sulvanite-type copper tantalum sulfide, neutral interstitial H atom, cell size N_atoms = 32 by r2SCAN => net spin moment of the cell 1 μB, largest spin moment on one atom 0.390 μB